DFT results

Cs₁₂Au₆Sn (Im-3) by r2SCAN meta-GGA → rigidity modulus 2 GPa, elastic modulus (E) 5 GPa
SbAsSe₃ (P2₁/c) by r2SCAN+D4 → rigidity modulus 12 GPa, elastic modulus (E) 30 GPa
Mg₄Hg₁₁CoS₁₆ (I-42m) by r2SCAN+rVV10 → rigidity modulus 15 GPa, elastic modulus (E) 43 GPa
Fe₃Ni₄Ga (I4/mmm) by r2SCAN meta-GGA → rigidity modulus 78 GPa, elastic modulus (E) 205 GPa
Ti₄WC₅ (R-3m) by r2SCAN+rVV10 → rigidity modulus 217 GPa, elastic modulus (E) 521 GPa
V₃Mo₃Ge₂ (R32) by r2SCAN meta-GGA → rigidity modulus 126 GPa, elastic modulus (E) 320 GPa
Ca₂InSn (Amm2) by r2SCAN meta-GGA → rigidity modulus 27 GPa, elastic modulus (E) 66 GPa
Ca₂Mn₂Ni₁₅ (R-3m) by r2SCAN meta-GGA → rigidity modulus 76 GPa, elastic modulus (E) 193 GPa
cubic dicalcium silicide by r2SCAN meta-GGA → rigidity modulus 27 GPa, elastic modulus (E) 66 GPa
Sr₃RhZn₃ (C2/m) by r2SCAN+rVV10 → rigidity modulus 14 GPa, elastic modulus (E) 38 GPa
Mn₅Fe₂ (C2/c) by r2SCAN meta-GGA → rigidity modulus 40 GPa, elastic modulus (E) 106 GPa
ZnZr₈N₄ (I4/m) by r2SCAN+rVV10 → rigidity modulus 72 GPa, elastic modulus (E) 186 GPa
Sc₄Pt₃Cu (Pm) by r2SCAN meta-GGA → rigidity modulus 36 GPa, elastic modulus (E) 99 GPa
Ti₄CrBi₂ (I4/mcm) by r2SCAN meta-GGA → rigidity modulus 49 GPa, elastic modulus (E) 119 GPa
Bi₂MoO₄(TeO₃)₂ (C2/c) by r2SCAN+rVV10 → rigidity modulus 29 GPa, elastic modulus (E) 75 GPa
AcAg (Pm-3m) by r2SCAN meta-GGA → rigidity modulus 20 GPa, elastic modulus (E) 52 GPa
barium tetratitanate (BaTi₄O₉) (Pmmn) by r2SCAN meta-GGA → rigidity modulus 60 GPa, elastic modulus (E) 159 GPa
Mn₃FeGe₂ (Ibam) by r2SCAN meta-GGA → rigidity modulus 30 GPa, elastic modulus (E) 81 GPa
RhIn3 (P42/mnm) by r2SCAN+rVV10 → rigidity modulus 52 GPa, elastic modulus (E) 131 GPa
Na5Hf2F13 (C2/m) by r2SCAN meta-GGA → rigidity modulus 24 GPa, elastic modulus (E) 63 GPa
Mn₃Pt₁₂In (P4/mmm) by r2SCAN meta-GGA → rigidity modulus 82 GPa, elastic modulus (E) 219 GPa
Pt₁₅SiB₁₆ (Cm) by r2SCAN meta-GGA → rigidity modulus 61 GPa, elastic modulus (E) 164 GPa
Lu₂NiIn₂Sn₄ (Cmmm) by DFT (PBEsol) → rigidity modulus 40 GPa, elastic modulus (E) 102 GPa
rubidium aluminate (RbAlO₂) (Pbca) by r2SCAN meta-GGA → rigidity modulus 43 GPa, elastic modulus (E) 108 GPa
half-Heusler NbCoSb (F-43m) by r2SCAN+rVV10 → rigidity modulus 60 GPa, elastic modulus (E) 162 GPa
Mo₂CuP (C2/m) by r2SCAN meta-GGA → rigidity modulus 82 GPa, elastic modulus (E) 221 GPa
SrGdBi (I4/mmm) by r2SCAN+rVV10 → rigidity modulus 24 GPa, elastic modulus (E) 61 GPa
Zr₂TiC₃ (P-3m1) by DFT (PBEsol) → rigidity modulus 171 GPa, elastic modulus (E) 415 GPa
MnCo₂Ga₃ (P-3m1) by r2SCAN meta-GGA → rigidity modulus 51 GPa, elastic modulus (E) 138 GPa
HgZn2S3 (Fdd2) by r2SCAN+rVV10 → rigidity modulus 26 GPa, elastic modulus (E) 70 GPa
K₆Si₂O₇ (P2₁/c) by r2SCAN+rVV10 → rigidity modulus 24 GPa, elastic modulus (E) 62 GPa
vanadium(III) oxychloride (VOCl) (Pmmn) by r2SCAN+U+rVV10 → rigidity modulus 29 GPa, elastic modulus (E) 72 GPa